Computed values

Q: What does G0W0@ωB97X-D3(BJ)//ωB97X-D3(BJ) give for gaseous Ir(acac)3 (name: tris(acetylacetonato)iridium) (remark: not checked against measurements)?
A: The binding energy of occupied level 7 counted down from the HOMO, degenerate levels counted once is 11.2 eV, the binding energy of occupied level 8 counted down from the HOMO, degenerate levels counted once is 12.1 eV, the binding energy of occupied level 9 counted down from the HOMO, degenerate levels counted once is 12.5 eV, the binding energy of occupied level 10 counted down from the HOMO, degenerate levels counted once is 12.9 eV, the binding energy of occupied level 11 counted down from the HOMO, degenerate levels counted once is 12.9 eV and the binding energy of occupied level 12 counted down from the HOMO, degenerate levels counted once is 13.5 eV.

Task: estimate the r²SCAN+rVV10 result for a C atom (in C12H29N3Ta; bonded to N and 3 C) of the adsorbed product of the step O-H* + Ta(NtBu)(NEt2)3 → O-Ta(NtBu)(NEt2)2* + HNEt2 on a-InGaZnO4 functionalized with OH at 6.9 groups/nm² (adsorbed at an areal density of 0.86/nm²) (remark: one small patch, and a learned potential made the glass; the surface is metastable, as it has a lower form; the product may have lower forms).
Answer: C–N bond length 1.44 Å, C-C bond length (min) 1.53 Å, maximum C–C bond length 1.54 Å and height h above the top non-H atom of the adsorbate-free slab 2.8 Å

Q: What does DFT-r2SCAN give for a carbon-on-oxygen substitution complexed with a tungsten-on-indium substitution (C_O–W_In) in bixbyite In2O3 (space group #206) (q = +1, 6-fold coordinated In site, host In–O bond lengths 2.13–2.23 Å) (remark: such values missed their lab check, which had only other elements)?
A: The In 3d XPS binding energy shift from the pristine host (initial-state approximation, one atom 2.7 Å away from the defect center) is 0.46 eV, the In 3d XPS binding energy shift from the pristine host (initial-state approximation, one atom 2.9 Å away from the defect center) is 0.29 eV, the In 3d XPS binding energy shift from the pristine host (initial-state approximation, one atom 3.0 Å away from the defect center) is 0.19 eV, the In 3d XPS binding energy shift from the pristine host (initial-state approximation, one atom 3.7 Å away from the defect center) is 0.50 eV, the In 3d XPS binding energy shift from the pristine host (initial-state approximation, one atom 3.9 Å away from the defect center) is 0.48 eV and the In 3d XPS binding energy shift from the pristine host (initial-state approximation, one atom 4.3 Å away from the defect center) is 0.47 eV.

Task: estimate the harmonic transition-state theory on r²SCAN+rVV10//rev-vdW-DF2 result for cyclo[CCH(O)CHCHCH]* + O* → cyclo[C(O)CCHCHCH]* + OH* on Cu(111) (remark: the same calculation in rev-vdW-DF2 missed its lab check on barriers).
Answer: log10 of the forward rate constant in s⁻¹ at 200 °C, per site at unit coverages 7.1, log10 of the forward rate constant in s⁻¹ at 300 °C, per site at unit coverages 8.2, log10 of the forward rate constant in s⁻¹ at 400 °C, per site at unit coverages 9.0 and lg(k_rev/s⁻¹) at 300 °C, site-normalised, unit coverages -0.8

Task: estimate the LC-ωPBE-D3(BJ)/SMD//B3LYP-D4 result for the oxidation by aqueous ClO⁻ of the Si-Si back bond of SiF-Si at a corner of an H-capped Si10 cluster ((111) model) (microsolvated by 3 additional H2O, c(etchant) = 1 mol/L, oxidation in multiple steps) (remark: this method missed its lab check).
Answer: Gibbs energy change ΔG for forming the prereaction complex from the separated reactants at 25 °C 39.1 kJ/mol, free energy ΔG of the reaction intermediate referenced to infinitely separated reactants (adduct, 25 °C) 41.6 kJ/mol, Gibbs energy of the second transition state relative to the separated reactants (Si-O forms, Si-Si breaks and O-Cl breaks, 25 °C) 52.4 kJ/mol and Gibbs free energy of the product complex relative to the separated reactants at 25 °C -435.0 kJ/mol

Q: What does DD-r²SCAN give for a tin-on-hafnium substitution complexed with interstitial hydrogen (Sn_Hf–H_i) in monoclinic HfO2 (space group #14) (overall spin moment 0 μB when the defect charge is -1, 1 μB when it is -2, metastable arrangement when it is -1) (remark: one charge is never the lowest (negative U); the pair isn't bound at some charges; the host also self-traps holes; such values missed their lab check)?
A: The full width at half maximum of the emission band at 0 K for hole capture at charge -2 is 0.61 eV.

Q: What does r²SCAN-D4//ωB97X-D3(BJ) give for the gas-phase proton-transfer reaction TaCl4F + HF → TaCl3F2 + HCl (remark: the same calculation in ωB97M-V missed its lab check on activation energies)?
A: The activation enthalpy at 298 K relative to the separated reactants on the singlet surface is -22.3 kJ/mol.

Task: estimate the DFT-HSE06 result for interstitial-type H defect near the boundary of non-crystalline Al2O3 on non-crystalline Si3N4 (amorphous Al2O3 layer, 4.6 Å away from interface 1, bonded to 1 oxygen when the charge is +1 and to 1 aluminum when it is -1) (remark: one site in one model; its depth differs with its charge; this method missed its lab check).
Answer: (+1/-1) charge transition level above the VBM of amorphous Si3N4 1.27 eV, separation between the amorphous Si3N4 conduction-band edge and the +1/-1 trap level, EC − Et 3.17 eV, (+1/-1) charge transition level above the VBM of amorphous Al2O3 3.68 eV and separation between the amorphous Al2O3 conduction-band edge and the +1/-1 trap level, EC − Et 1.76 eV

Q: What does HSE06-D3(BJ)//r²SCAN+rVV10 give for the etch step HF(g) → F (on 1 Zr) + H (on 1 O), with the surface's Zr-F and Zr-F formed, and O-Zr and Zr-F parted (HF splitting its H-F bond, starting over Zr and O) on fluorinated monoclinic ZrO2(-111), with 18.0 F per nm² (1.33 nm² cell) (remark: the saddle covers only a later part of the step; the surface is metastable, as it has a lower form)?
A: The calculated transition-state bandgap of the thin slab with surface states is 5.69 eV.

Q: What does LAK on r²SCAN geometries give for an O atom (bonded to 4 Ga at 1.89 to 2.12 Å) in amorphous In-Ga-Zn oxide (In:Ga:Zn = 1:4:1) (defect-free, quenched sample 8) (remark: such values missed their lab check; a learned potential made the glass)?
A: The ¹⁷O quadrupole coupling C_Q (eQV_zz/h) is 1.81 MHz.

Task: estimate the DFT-r2SCAN result for the •Ga≡N3 defect near the interface of Si3N4 on polar-face GaN (0.6 Å into the GaN from interface 1, the Ga face, (0001), of GaN against Si3N4, total charge 0, reaction: Ga• + HF → Ga-F + H) (remark: one path at one site in one model; the released atom ends up bonded, not free; an end point may not be fully relaxed; more than one step, with one saddle converged; the path dips below its end; only H's modes are counted; not checked against measurements).
Answer: zero-point energy of the transition state minus that of the reactant state, with hydrogen 0.001 eV, zero-point energy correction to the forward activation energy, with deuterium 0.001 eV, zero-point vibrational energy correction to the reverse activation barrier, ordinary hydrogen (¹H) -0.135 eV, zero-point shift of the backward barrier, ²H -0.096 eV, reaction-energy shift from zero-point motion for ¹H 0.137 eV and reaction ZPE change, products minus reactants, with D 0.097 eV

Task: estimate the r²SCAN-D4/SMD//B3LYP-D4 with no outer waters result for the aqueous conversion of [Bi(CH3N5)(OH)2(H2O)3]⁺ (distorted octahedral, singlet, ligand bound by 1 ring N, protonated at ring N) to [Bi(CH3N5)(OH)2(H2O)]⁺ (seesaw, singlet, ligand bound by 1 ring N, protonated at ring N) (balanced by liquid water; ligand, in any protonation state: 5-aminotetrazolate) (remark: not checked against measurements).
Answer: ΔG°(25 °C) -13.8 kJ/mol

Task: estimate the LAK + Landauer transport result for Sn at the Σ3 (112)[1-10] symmetric tilt grain boundary (coherent twin) in bcc W (substituting for W, 2.71 solute atoms per nm²) (remark: the same calculation in r2SCAN missed its lab check on pure metals' clean boundaries; may not be converged).
Answer: ΔRA relative to the clean boundary 0.76 fΩ m², resistance-area product 1.86 fΩ m², average reflection probability R 57.7 % and Landauer conductance divided by cross-sectional area 0.3096 ×10¹⁵ S/m²

Q: What does DFT (LDA) give for wurtzite AlN with 16.7% Mg and 16.7% Ti on the cation sublattice ((0001) film, εxx = εyy = +2%, single SQS cell (Al32Mg8Ti8N48), lowest unconstrained switching pathway found, 48 f.u. switched) (remark: not checked against measurements)?
A: The polarization switching barrier is 58.5 meV per formula unit.

Task: estimate the r²SCAN+rVV10//rev-vdW-DF2 result for the reaction Ir(MeCp)(chd)* → Ir(chd)* + (MeCp)* on Ir(111) precovered with 5.6 CO per nm² (1.61 nm² cell, chd: 1,3-cyclohexadiene) (remark: the same calculation in rev-vdW-DF2 missed its lab check on clean surfaces' barriers; the clean surface's value is doubtful; DFT didn't follow the whole path; it binds differently on the clean surface; the clean surface's cell may differ in width).
Answer: TS energy shift, covered minus clean surface, gas-referenced 0.89 eV

Q: What does harmonic transition-state theory on r²SCAN+rVV10//rev-vdW-DF2 give for the reaction Ru(MeCp)2* → Ru(cyclo[C(CH2)CHCHCHCH])(MeCp)* + H* on Ru(0001) (remark: the same calculation in rev-vdW-DF2 missed its lab check on barriers; an adsorbate's ring lies on the surface, and has nearly left its metal)?
A: The lg(k_rev/s⁻¹) at 300 °C, site-normalised, unit coverages is -8.5.